First-principles data

Formula, Symmetry, System, Method, Result
TaMoN, P4/nmm, "Hf_Mo center, 1 in every 8 substituted", mBEEF, average DOS within approximately ±0.4 eV of the Fermi level 0.311 states/eV per atom
La3CuSiSe7, P63, "Br_Se center (site 2 of 3), 1 in every 14 substituted", r2SCAN meta-GGA, ΔE_sub 1.04 eV